Simulation summary

At the DFT-r2SCAN level, hexagonal SrMg3Zn3 (space group P6_3/m) shows a resistivity times mean free path along worst axis of 17.0 ×10⁻¹⁶ Ω m². At the DFT-r2SCAN level, trigonal Sr3ScTi2O9 (space group P-3m1) shows a field gradient Vzz (Sc) of -0.50 ×10²¹ V/m², a field gradient's asymmetry (Sc) of 0.00, a quadrupole coupling size (Sc) of 2.64 MHz, a highest NQR line (Sc) of 0.565 MHz, a field gradient Vzz (Ti) of 0.28 ×10²¹ V/m² and a field gradient's asymmetry (Ti) of 0.00.